Simulation summary

In experiments on BeS (F-43m), the bulk modulus is 105 GPa. When zinc-blende BeS [F-43m] is calculated with r2SCAN, the bulk modulus B is 97 GPa.

When RuO2 (rutile, P42/mnm) is measured, the bulk modulus is 270 GPa (isothermal). When RuO2 [Pnma] is calculated with r2SCAN+rVV10, the bulk modulus B is 111 GPa.